Computed values

formula  symmetry  system  theory  density of states within about 0.2 eV of the Fermi level [states/eV per atom]
Ta2NbGe6  C222  (001) surface, 13.6 Å film  DFT (r2SCAN)  0.609
Ta3Ge4Si2  C2  (001) slab, film thickness 13.4 Å  DFT (LDA)  0.627
epsilon-TaN  P-62m  (10-10) slab, film thickness 16.5 Å  DFT-PBE  0.237
CuCoAs4  P-1  (110) slab, film thickness 5.8 Å  DFT-PBE  0.608